the reaction CH3NCCH* + O* → CH2NCCH* + OH* on Ru(10-11)
functional: harmonic transition-state theory on optB88-vdW//rev-vdW-DF2
remark: the same calculation in rev-vdW-DF2 missed its lab check on barriers
log10 of the forward rate constant in s⁻¹ at 200 °C, per site at unit coverages: -3.3
log10 of the forward rate constant in s⁻¹ at 300 °C, per site at unit coverages: -0.5
log10 of the forward rate constant in s⁻¹ at 400 °C, per site at unit coverages: 1.4
base-10 logarithm of the per-site reverse rate constant in s⁻¹ at 300 °C and unit coverages: 5.0